{"formula": "stibnite antimony(III) sulfide", "sg": "No. 62", "case": "uniaxial [001] strain of +1%", "lab value": "unstrained Sb2S3 (Pnma): smallest direct gap 1.72 eV (single crystal, optical absorption)", "xc": "HSE06+D3", "calculated lowest direct bandgap [eV]": 2.013, "elastic strain energy [meV/atom]": 0.238, "stress along the uniaxial loading direction (positive for tension) [GPa]": 0.327}
{"formula": "Ba2SeH2", "sg": "I4/mmm", "xc": "AM05", "static dielectric constant κ": 14.0}